Computed values

Q: What does HSE06 with spin-orbit coupling give for BaIn2Ge2As2 (R-3m)?
A: The HSE06+SOC band gap is 0.00 eV and the E_inv (HSE06, negative for inverted bands) is -0.53 eV.